Q: What does r²SCAN give for S migration by the interstitial mechanism in Ni2Si [Pnma] (at the highest saddle for diffusion along [010], S next to 6 Ni and 3 Si, host Si displaced off the lattice sites)?
A: The lower vibrational energy ħω of S perpendicular to the migration path (host atoms fixed) is 50 meV and the energy ħω of the higher of the two S modes transverse to the diffusion path (frozen lattice) is 61 meV.

Task: estimate the r²SCAN result for interstitial S (S_i) diffusion in Al3Ni2 [P-3m1] (S on a Ni site with the Ni atom pushed out at rest, highest saddle for 3D diffusion, S coordinated by 5 Al, host Ni displaced from lattice sites).
Answer: lowest of the three local vibrational mode energies of S (host atoms fixed) 30 meV, second-lowest of the three local vibrational mode energies of S (host atoms fixed) 34 meV and ħω_max of the three S modes (fixed host) 40 meV